* Al5GaSn (space group P4/mmm): DFT-HSE06 density of states within about 0.2 eV of the Fermi level 0.331 states/eV per atom
* tetragonal TiW₂Al₂ (space group #127): DFT-HSE06 volume 15.3 Å³/atom
* tetragonal Hf₂Zr₂CN₃ (space group #123): SevenNet-0 (machine-learned potential) formation energy -1.59 eV/atom
* GaAl2As2Sb (space group I-4m2): DFT-r2SCAN lowest optical phonon at the zone centre (negative if imaginary) 68.45 cm⁻¹, mean lattice thermal conductivity at 300 K 36.80 W/(m K), lattice thermal conductivity across the c axis at 300 K 39.95 W/(m K), mean lattice thermal conductivity at 300 K with a single isotope of each element 37.55 W/(m K)
* trigonal MgCa₂F₆ (space group #162), +3% uniaxial strain along [0001], other dimensions held: DFT-PBEsol lowest optical phonon at the zone centre (negative if imaginary) -39.23 cm⁻¹, mean electronic relative permittivity 2.165, long-wavelength refractive index (mean over directions) 1.471, birefringence (extraordinary less ordinary index) -0.042
* tetragonal Zn₂SnGeP₄ (space group #82): DFT (LDA) calculated smallest direct gap 1.253 eV
* tetragonal CuAgZnGeS₄ (space group #82): PET-OMAD-S (machine-learned potential) lowest optical phonon at the zone centre (negative if imaginary) 60.45 cm⁻¹
* tetragonal Ge₃Te (space group #123): DFT-r2SCAN (remark: doubtful) density of states within about 0.2 eV of the Fermi level 0.442 states/eV per atom, mean Fermi velocity 8.380 10⁵ m/s
* rhombohedral GeSiCSn (space group #160): DFT-PBEsol (remark: without LO-TO splitting) highest zone-center phonon frequency 715 cm-1
* tetragonal ordered Cd₀.₇₅Zn₀.₂₅Pt (space group #139): r2SCAN+D3(BJ)-ATM density of states within about 0.2 eV of the Fermi level 0.240 states/eV per atom
* orthorhombic W₂Nb (space group #63), +2.4% biaxial strain in the (100) plane: DFT (LDA) volume 16.5 Å³/atom
* rhombohedral NaAgF₂ (space group #166): DFT-PBEsol static dielectric constant 5.2
* cubic CaZrF6 (space group Fm-3m): DFT-PBEsol lowest optical phonon at the zone centre (negative if imaginary) 30.45 cm⁻¹, mean electronic relative permittivity 1.987, long-wavelength refractive index (mean over directions) 1.410, birefringence (extraordinary less ordinary index) 0.000
* HfZrSiGeO8 (space group I-4m2): HSE06+BSE binding energy of the lowest direct exciton 0.664 eV, energy of the lowest bright exciton 6.078 eV, refractive index at 589 nm with excitons 2.087
* trigonal MgHgZn₂Se₄ (space group #156): BEEF-vdW hole mass (harmonic mean over directions) 0.188 m_e, shear modulus (Hill average) 17.86 GPa, Young's modulus (Hill average) 47.39 GPa, elastic constant C11 69.11 GPa, elastic constant C12 34.89 GPa
* tetragonal MnBeZn₂O₄ (space group #121), -1.6% uniaxial strain along [110]: MS1 calculated band gap 0.44 eV
* orthorhombic ordered BaS₀.₂Se₀.₈ (space group #71), +0.8% uniaxial strain along [010]: DFT-PBEsol static dielectric constant 14.5
* ScAl2GaN4 (space group Pmm2): DFT-PBEsol (remark: without LO-TO splitting) highest zone-center phonon frequency 696 cm-1
* Mo2InGaO6 (space group Pm): HSE12s largest spin moment on one atom 1.335 μB
* tetragonal ordered Ta₀.₅Nb₁.₅Se (space group #99), -1.5% biaxial strain in the (001) plane: r2SCAN+D3(BJ) strain normal to the (001) plane 1.339 %
* 4H-SiC (space group P63mc), -1.2% biaxial strain in the (0001) plane: GFN1-xTB (tight binding) energy relative to the unstrained cell 5.102 meV/atom, mean in-plane stress, positive in tension -6.136 GPa
* zinc-blende GeC (space group F-43m): PET-OMAD-S (machine-learned potential) volume 11.9 Å³/atom
* tetragonal CaLa₂Zn (space group #123), +0.8% biaxial strain in the (100) plane: DFT-HSE06 lowest optical phonon at the zone centre (negative if imaginary) 77.22 cm⁻¹
* Ag5Ge (space group Amm2): DFT-PBEsol lattice constant a 4.678 Å, lattice constant c 4.989 Å, density 10.14 g/cm³, mean distance to the nearest neighbour 2.849 Å, mean distance from Ge to its 12 nearest neighbours 2.865 Å